Computed values

r²SCAN on r²SCAN+rVV10 geometries run on Al2SiO5 in non-crystalline form, one N2 molecule (remark: not checked against measurements; a learned potential made the glass; in some cells a lower path may be missing, or counted from a lower form of the glass, or the top is approximate, as no saddle converged) finished: 5-cell median of the bottleneck energy on the easiest diffusion path through the glass, relative to the most stable site = 2.59 eV
r²SCAN+rVV10 run on amorphous sp²-bonded BN, one NH3 molecule (remark: not checked against measurements; the glass is a bond-switching model; for the intact gas, which may also react with the glass; in some cells a lower path may be missing, or the barrier is only a lower bound for its path, or one of the path's saddles is unconfirmed, so the barrier may be too low, or counted from a lower form of the glass) finished: 5-cell median of the bottleneck energy on the easiest diffusion path through the glass, relative to the most stable site = 4.43 eV, median ZPE-corrected diffusion barrier over 5 cells, from the most stable site to the highest point of the easiest path through the amorphous network = 4.43 eV
rev-vdW-DF2 on r²SCAN+rVV10 geometries run on Si28B24N54C8H10 model of amorphous SiBCN with 8 at.% hydrogen, one CH4 molecule (remark: not checked against measurements; the glass is a bond-switching model; for the intact gas, which may also react with the glass; in some cells counted from a lower form of the glass) finished: 5-cell median of the bottleneck energy on the easiest diffusion path through the glass, relative to the most stable site = 2.40 eV
r²SCAN+rVV10 run on hydrogenated amorphous silicon carbon nitride (SiCN:H) with 21 at.% H (model composition Si46N32C26H28), one Xe atom, bottleneck in one cell, ring of 11 Si + 5 C + 6 N, center 1.83 Å from the closest atom of the pristine glass, closest contact d(Xe–H) = 2.49 Å (remark: not checked against measurements; the glass is a bond-switching model; counted from a lower form of the glass) finished: activation energy for diffusion, from the most stable site to the top of the easiest path through the glass = 1.82 eV
rev-vdW-DF2 on r²SCAN+rVV10 geometries run on organosilicate glass (SiCOH) with one methyl group to three Si (modelled as Si30C10O55H30), one NO molecule (remark: not checked against measurements; the glass is a bond-switching model; the search can miss sites where the gas takes an electron or reacts; in some cells the gas only turns or shifts at the saddle, or the top is approximate, as no saddle converged, or the barrier is only a lower bound for its path, or a lower site may be missing) finished: 5-cell median of the bottleneck energy on the easiest diffusion path through the glass, relative to the most stable site = 0.64 eV
r²SCAN on r²SCAN+rVV10 geometries run on amorphous Si2N2O, one Ar atom (remark: not checked against measurements; a learned potential made the glass; in some cells counted from a lower form of the glass) finished: 5-cell median of the bottleneck energy on the easiest diffusion path through the glass, relative to the most stable site = 4.33 eV
rev-vdW-DF2 on r²SCAN+rVV10 geometries run on hydrogenated amorphous silicon nitride (SiN:H) with 20% H (modelled as Si44N62H26), one Xe atom (remark: not checked against measurements; the glass is a bond-switching model; in some cells counted from a lower form of the glass) finished: 5-cell median of the bottleneck energy on the easiest diffusion path through the glass, relative to the most stable site = 4.20 eV
PBE0-D3(BJ) on r²SCAN+rVV10 geometries run on hydrogenated amorphous carbon (a-C:H, 36 at.% H, C96H54 cell), one triplet O2 molecule, bottleneck of one supercell, 26-atom C ring, centered 1.43 Å from the nearest atom of the pristine host, shortest guest–host distance 1.70 Å for O···H (remark: not checked against measurements; the glass is a bond-switching model; the search can miss sites where the gas takes an electron or reacts; another electronic state may be lower) finished: activation energy for diffusion, from the most stable site to the top of the easiest path through the glass = 2.07 eV
r²SCAN+rVV10 run on AlN in non-crystalline form, one Ne atom (remark: not checked against measurements; a learned potential made the glass; in some cells counted from a lower form of the glass) finished: 5-cell median of the bottleneck energy on the easiest diffusion path through the glass, relative to the most stable site = 2.78 eV, median ZPE-corrected diffusion barrier over 5 cells, from the most stable site to the highest point of the easiest path through the amorphous network = 2.80 eV